First-principles data

crystal, system, functional, remark, result
a free-standing (111) film of 5 cation layers cut from non-polar orthorhombic (Pbcn) ZrO2, "indexed on a 5.0 × 5.6 × 5.2 Å cell, with 2 × (O replaced by 2 F) on each face per 48 Å² cell", r²SCAN+rVV10, not checked against measurements; the Pbcn crystal isn't quite a minimum, ⟨d(F–cation)⟩ for surface F bound to 1 cation 1.90 Å; mean q_Bader of surface F bound to 1 cation -0.68 e; average surface M–F_2c bond length 2.14 Å; average Bader charge of surface F_2c -0.76 e; average surface M–O_2c bond length 1.99 Å; average Bader charge of surface O_2c -1.26 e
free-standing (111) slab of polar orthorhombic (Pca21) Hf₀.₅Zr₀.₅O₂ with 5 cation layers, "polarized along c, alternating planes of hafnium and zirconium, 1 oxygen per 45 Å² of each face exchanged for 2 fluorine apiece", r²SCAN+rVV10, not checked against measurements, mean bond length of F bound to 1 cation (at the polarization's positive face) 1.91 Å; mean Bader charge of F bound to 1 cation (at the polarization's positive face) -0.70 e; ⟨dM–F⟩ for μ_2-F at the positive polar surface 2.17 Å; mean QTAIM charge of F with 2 nearest-neighbour cations at the polarisation's positive face -0.78 e; ⟨dM–O⟩ for μ_3-O at the positive polar surface 2.14 Å; mean QTAIM charge of O with 3 nearest-neighbour cations at the polarisation's positive face -1.32 e
freestanding nanosheet of polar Pmn2_1-phase HfO₂ with (110) faces and 5 cation layers, "indices based on a 3.4 × 5.1 × 3.8 Å unit cell, F substituted for 2 O per 47 Å² on each face, 2 F per O removed", r²SCAN+rVV10, not checked against measurements, ⟨d(F–cation)⟩ for surface F bound to 1 cation 1.90 Å; mean q_Bader of surface F bound to 1 cation -0.68 e; average surface M–F_2c bond length 2.13 Å; average Bader charge of surface F_2c -0.75 e; average surface M–O_3c bond length 2.11 Å; average Bader charge of surface O_3c -1.31 e